Q: What does r2SCAN give for Sr<sub>2</sub>PtPdPb<sub>4</sub> [Amm2, No. 38]?
A: The E<sub>form</sub> is -0.63 eV atom⁻¹.

Task: estimate the PET-MAD-S 1.6 (machine-learned potential) result for CaSn<sub>2</sub> [R-3m, No. 166].
Answer: polycrystalline shear modulus in the Voigt-Reuss-Hill approximation 28.64 GPa, Hill-averaged Young's modulus 68.89 GPa, second-order elastic constant C<sub>11</sub> 72.67 GPa, second-order elastic constant C<sub>12</sub> 16.64 GPa, second-order elastic constant C<sub>13</sub> 23.55 GPa and second-order elastic constant C<sub>33</sub> 75.23 GPa

Task: estimate the LDA result for SbO<sub>2</sub>IF<sub>8</sub> [P2<sub>1</sub>/c, No. 14].
Answer: theoretical band gap 1.10 eV

Task: estimate the LDA result for CaCd<sub>5</sub>As<sub>4</sub> [P-3m1, No. 164] (remark: doubtful: it includes the strain energy of another functional's geometry).
Answer: E<sub>form</sub> -0.27 eV atom⁻¹

Task: estimate the TM result for VPd<sub>6</sub>In [P4/mmm, No. 123] (at 2.5 GPa).
Answer: net magnetization 0.10 μB per atom

Task: estimate the RPA@PBEsol result for dhcp Co (treated as non-magnetic) (remark: doubtful: it includes the strain energy of another functional's geometry).
Answer: ΔE vs. the FM-initialized calculation 276.2 meV per Co atom

Q: What does HISS give for MnRh [Pm-3m, No. 221]?
A: The density of states within about 0.2 eV of the Fermi energy is 0.422 states/eV per atom, the spin polarization near E<sub>F</sub> is 7.77 % and the maximum site-projected spin moment is 4.268 Bohr magnetons.
As measured, MnRh (tetragonal CuAu (L1_0) type, P4/mmm) has an ordered moment of 2.3 μB (for Mn, 77 K, neutron diffraction).

Q: What does PBEsol give for Y2InGaAl3P7 [No. 8]?
A: The direction-averaged hole mass m<sub>h</sub> (harmonic mean) is 0.966 m0.

Q: What does HSE06 give for In<sub>2</sub>GaAs<sub>3</sub> [I4/mmm, No. 139]?
A: The density of states within about 0.2 eV of the Fermi energy is 0.470 states/eV per atom.

Task: estimate the PBEsol result for IrMn<sub>7</sub> [Fm-3m, No. 225] (+1% uniaxial deformation along [001], cell otherwise fixed).
Answer: mean nearest-neighbor separation 2.490 angstrom, distance from iridium to the closest atom in its first coordination shell 2.490 angstrom and maximum distance from Ir to its first-shell neighbors 2.502 angstrom

Task: estimate the PBEsol result for PaAsTe [P4/nmm, No. 129].
Answer: theoretical band gap 0.00 eV

Task: estimate the LAK result for Ba2TcSe4 [I4/mmm] (remark: doubtful: it includes the strain energy of another functional's geometry).
Answer: E<sub>form</sub> -1.27 eV atom⁻¹

Q: What does r2SCAN give for Cd<sub>2</sub>Sn<sub>2</sub>HgTe<sub>5</sub> [P-1, No. 2] (ordering with P-1 symmetry, 56% of pairs unlike)?
A: The density of states within about 0.4 eV of the Fermi energy is 0.253 states/eV per atom and the ΔE relative to the C2/m configuration is -0.624 meV atom⁻¹.

Q: What does rVV10 give for C<sub>18</sub>H<sub>12</sub>Br<sub>4</sub> [P-1, No. 2]?
A: The theoretical band gap is 1.23 eV.

Task: estimate the r2SCAN result for ordered YHf<sub>0.5</sub>Zr<sub>0.5</sub>Zn<sub>6</sub> [P-6m2, No. 187].
Answer: spectral reflectance at 589 nm 57.42 %, refractive index at 589 nm 2.226, k (589 nm) 3.241, refractive index at 193 nm 1.434 and k (193 nm) 2.379

Q: What does r2SCAN give for Hg<sub>7</sub>Al [Fm-3m, No. 225] (cell parameters taken from Au<sub>7</sub>Al)?
A: The mean nearest-neighbor separation is 2.899 angstrom and the mean Hg-site bond distance (CN = 12) is 2.899 angstrom.

Q: What does MACE-MPA-0 (machine-learned potential) give for ordered PtNiGe<sub>0.5</sub>Si<sub>0.5</sub> [P4mm, No. 99]?
A: The bulk modulus B<sub>0</sub> is 184 GPa.

Q: What does SevenNet-l3i5 (machine-learned potential) give for Hf3Pt2CoAl3 [P-62m]?
A: The atomic volume is 17.1 Å^3/atom.

Task: estimate the vdW-DF-cx result for metacinnabar (HgS).
Answer: polycrystalline shear modulus in the Voigt-Reuss-Hill approximation 9.28 GPa, Hill-averaged Young's modulus 26.49 GPa, ΔE relative to P3221 52.17 meV atom⁻¹, transverse wave speed c<sub>T</sub> in a polycrystalline solid 1.119 km/s and Debye temperature from elastic constants 127.7 K
Measurements on HgS (cinnabar, P3121) find a transverse speed of sound of 1.27 km/s. Measurements on HgS (phase not stated) find a Debye temperature of 152 K (calorimetric, extrapolated to 0 K).

Task: estimate the r2SCAN+D3(BJ) result for SNF [P-42<sub>1</sub>c, No. 114] (at 2 GPa).
Answer: photon energy at which the absorption coefficient reaches 10 μm⁻¹ 4.546 eV, spectral reflectance at 589 nm 11.44 %, refractive index at 589 nm 2.022, k (589 nm) 0.000, refractive index at 193 nm 2.201 and k (193 nm) 0.719

Q: What does PBEsol give for LiGeP [P6<sub>3</sub>mc, No. 186]?
A: The theoretical band gap is 0.20 eV.

Task: estimate the GFN1-xTB (tight binding) result for ordered CuI<sub>0.75</sub>Cl<sub>0.25</sub> [P-43m, No. 215] ((001) plane strained biaxially by -1.5%, remaining dimensions unchanged).
Answer: theoretical band gap 2.33 eV

Task: estimate the PBEsol result for Pt<sub>4</sub>HgCu<sub>5</sub> [P4/mmm, No. 123].
Answer: theoretical band gap 0.00 eV

Task: estimate the r2SCAN result for BaMg<sub>2</sub>GaO<sub>4</sub>F [I4/mcm, No. 140].
Answer: atomic volume 11.8 Å^3/atom